- Cr2IrB2 [Cmcm, no. 63]: r²SCAN DOS(EF) (with SOC) 0.40 per eV per atom, E_coh (SOC) 5.52 eV/atom
- Y2Pt4GaAl [P-3m1, no. 164]: r²SCAN DOS(EF) (with SOC) 0.50 per eV per atom
- VMoRhIr [Pmmm, no. 47]: r²SCAN DOS(EF) (with SOC) 0.79 per eV per atom
- WFeNiIr [I-4m2, no. 119]: r²SCAN DOS(EF) (with SOC) 0.48 per eV per atom, E_coh (SOC) 5.93 eV/atom
- Ta8Nb3 [C2/m, no. 12]: r²SCAN DOS(EF) (with SOC) 1.27 per eV per atom, E_coh (SOC) 7.20 eV/atom
- CoTa2S5 [Cmcm, no. 63]: r2SCAN+rVV10 DOS(EF) (with SOC) 0.14 per eV per atom, E_coh (SOC) 5.52 eV/atom
- Pd8AgTe2 [C2/m]: r²SCAN DOS(EF) (with SOC) 0.47 per eV per atom
- Gd7Pt3 [P63mc, no. 186]: r²SCAN DOS(EF) (with SOC) 0.67 per eV per atom
- ZrAu2 [I4/mmm, no. 139]: r²SCAN DOS(EF) (with SOC) 0.33 per eV per atom
- Sc4SiTe3 [P2/c]: r²SCAN DOS(EF) (with SOC) 0.46 per eV per atom
- NpIrAl4Si2 [P4/mmm, no. 123]: r²SCAN DOS(EF) (with SOC) 0.27 per eV per atom
- HfCuAu2 [Pmmn]: r²SCAN DOS(EF) (with SOC) 0.39 per eV per atom
- Ta2Al4C5 [R-3m]: r²SCAN DOS(EF) (with SOC) 0.13 per eV per atom, E_coh (SOC) 6.48 eV/atom
- RbNaInI6 [P1]: r2SCAN+rVV10 DOS(EF) (with SOC) 0.06 per eV per atom
- La7CoAu2 [C2/c, no. 15]: r²SCAN DOS(EF) (with SOC) 1.00 per eV per atom
- PuCu2P2 [P-3m1, no. 164]: r²SCAN DOS(EF) (with SOC) 0.85 per eV per atom